First-principles data

Task: estimate the DFT (LDA) result for a neutral vacant Al site (VAl) (next to 1 Al) in Al₄Ca₅ (space group #12) (36-atom cell, Al-rich) (remark: doubtful: it includes the strain energy of another functional's geometry).
Answer: formation energy 0.86 eV